Calculated properties

Task: estimate the r²SCAN+SOC result for (C4H4N2)(C2I2F4) (P-1).
Answer: valence-band spin-splitting energy 0.00 meV, linear-in-k valence-band spin-splitting parameter 0.00 eV Å, conduction-band spin splitting Δ_c 0.00 meV and conduction-band spin-splitting coefficient α 0.00 eV Å

Q: What does r²SCAN+SOC give for Cs2Al2As2O7 (#44)?
A: The valence-band spin-splitting energy is 0.00 meV and the conduction-band spin splitting Δ_c is 0.00 meV.

Q: What does r²SCAN+SOC give for CdBrCl (#156)?
A: The valence-band spin-splitting energy is 0.00 meV, the conduction-band spin splitting Δ_c is 0.00 meV and the conduction-band spin-splitting coefficient α is 0.14 eV Å.

Task: estimate the r²SCAN+SOC result for BiBO3 (P21/c).
Answer: valence-band spin-splitting energy 0.00 meV, linear-in-k valence-band spin-splitting parameter 0.00 eV Å, conduction-band spin splitting Δ_c 0.00 meV and conduction-band spin-splitting coefficient α 0.00 eV Å

Task: estimate the r²SCAN+SOC result for SrHf(AsO4)2 (#147).
Answer: valence-band spin-splitting energy 0.00 meV, linear-in-k valence-band spin-splitting parameter 0.00 eV Å, conduction-band spin splitting Δ_c 0.00 meV and conduction-band spin-splitting coefficient α 0.00 eV Å

Task: estimate the r²SCAN+SOC result for Cr2ZrO8 (#164).
Answer: valence-band spin-splitting energy 0.00 meV, linear-in-k valence-band spin-splitting parameter 0.00 eV Å, conduction-band spin splitting Δ_c 0.00 meV and conduction-band spin-splitting coefficient α 0.00 eV Å

Q: What does r²SCAN+SOC give for SrMoO4 (P21/c)?
A: The valence-band spin-splitting energy is 0.00 meV, the linear-in-k valence-band spin-splitting parameter is 0.00 eV Å, the conduction-band spin splitting Δ_c is 0.00 meV and the conduction-band spin-splitting coefficient α is 0.00 eV Å.

Task: estimate the r²SCAN+SOC result for ordered CsI0.2Br0.8 (#71).
Answer: valence-band spin-splitting energy 0.00 meV, linear-in-k valence-band spin-splitting parameter 0.00 eV Å, conduction-band spin splitting Δ_c 0.00 meV and conduction-band spin-splitting coefficient α 0.00 eV Å

Task: estimate the r²SCAN+SOC result for RaHfF6 (#166).
Answer: valence-band spin-splitting energy 0.00 meV, linear-in-k valence-band spin-splitting parameter 0.00 eV Å, conduction-band spin splitting Δ_c 0.00 meV and conduction-band spin-splitting coefficient α 0.00 eV Å

Task: estimate the r²SCAN+SOC result for Na2LaAtO6 (#148).
Answer: valence-band spin-splitting energy 0.00 meV, linear-in-k valence-band spin-splitting parameter 0.00 eV Å, conduction-band spin splitting Δ_c 0.00 meV and conduction-band spin-splitting coefficient α 0.00 eV Å

Q: What does r²SCAN+SOC give for C6H16N4O6 (#14)?
A: The valence-band spin-splitting energy is 0.00 meV, the linear-in-k valence-band spin-splitting parameter is 0.00 eV Å, the conduction-band spin splitting Δ_c is 0.00 meV and the conduction-band spin-splitting coefficient α is 0.00 eV Å.

Task: estimate the r²SCAN+SOC result for RbK2As (#225).
Answer: valence-band spin-splitting energy 0.00 meV, linear-in-k valence-band spin-splitting parameter 0.00 eV Å, conduction-band spin splitting Δ_c 0.00 meV and conduction-band spin-splitting coefficient α 0.00 eV Å